Computed values

| Crystal | Symmetry | Case | Functional | Remark | Result |
|---|---|---|---|---|---|
| initially bare Ru(10-10), after adsorbing 6.5 N per nm² | - | removal of one surface atom as Ru(g), 0.92 nm² cell | r2SCAN+rVV10 | not checked against measurements; an upper bound; its electronic state is in doubt; r2SCAN+rVV10's magnetism here may be an artefact | removal energy (at the easiest site found, with any ligands taken from the surface) 7.82 eV |
| corundum (aluminum(III) oxide) | - | cadmium dopant on an aluminum site, charge 0, spin 1/2, about C1 symmetry, nucleus: Al with 6 O at 1.84 to 1.97 Å, 1.89 Å from the atom with the most spin | DFT-HSE06 | the isotropic part lacks core polarization | isotropic ²⁷Al hyperfine coupling a -9.25 MHz; axial ²⁷Al hyperfine coupling b (A∥ = a + 2b) 0.35 MHz |
| Mo (molybdenum) | Im-3m | randomly placed Ru atoms on Mo sites, 12.0 for every 100 atomic sites of the perfect crystal | DFT-PBEsol | - | root-mean-square displacement of the atoms from their lattice sites 0.06 Å; largest principal strain against the perfect crystal at equal volume (in any cell, uncertain by up to 2 points) 0.2 % |
| wurtzite ZnO with Na on 8.33% of the cation sites and Y on 8.33% of the cation sites | - | stress-free, one quasi-random Zn40Na4Y4O48 cell | HSE06 on r2SCAN+rVV10 geometries | this method missed its lab check | theoretical band gap (counting any defect levels) 2.62 eV |
| amorphous oxide with a metal composition of In:Ga:Zn = 5:1:3 | - | Zn atom (bonded to 4 O; 3.96 Å from the defect) at an O vacancy with one H 2.5 Å away (charge -1; as H on metal; the missing O was bonded to 2 In, 1 Ga and 1 Zn; the metals nearest to the vacant site are In at 1.8 Å, In at 1.9 Å, In at 2.7 Å, In at 3.3 Å and Ga at 3.6 Å) | DFT-r2SCAN | not checked against measurements; a learned potential made the glass; it may ionize in a larger cell; metals trap two of the electrons, and in HSE06 such forms are almost never as stable as charge +1; without the cell's charged background, about 0.2 eV higher per unit of positive charge; with the core hole its sign may differ | initial-state Zn 1s binding-energy shift (relative to its element's mean in the defect-free film) 0.00 eV; initial-state Zn 1s binding-energy shift (relative to the same atom without the defect) -0.22 eV |
| 4H-SiC | P63mc | As on Si's site next to vanadium (V, which isn't a vacancy) on Si's site, on the hexagonal site of Si and the quasi-cubic site of Si, net spin 0 μB at charge +2 and 1 μB at charge +1 | DFT-HSE06 | the pair isn't bound at some charges | mass-weighted displacement ΔQ between the charge states (+2/+1) 0.64 amu^½ Å; largest displacement of an atom between the charge states (+2/+1) 0.06 Å |
| zinc-blende gallium monoarsenide | F-43m | silicon–zinc defect pair (Si(Ga)–Zn(Ga)), most stable geometry for each charge state | DFT-HSE06 | - | lowest principal value of the elastic dipole (positive if it expands the crystal) (charge 0) -2.1 eV; middle principal value of the elastic dipole (positive if it expands the crystal) (charge 0) -1.9 eV; highest principal value of the elastic dipole (positive if it expands the crystal) (charge 0) -1.7 eV |
| bare Re(0001) substrate | - | ordered monolayer of the carboxylic acid C19H38O2 (R-COOH → RCOO* + ½ H2, R = octadecyl) | r2SCAN+rVV10 on rev-vdW-DF2 geometries | this kind of calculation missed its lab check | packing density with the lowest energy per molecule (out of 3.81, 4.36 and 5.08) 3.81 molecules/nm² |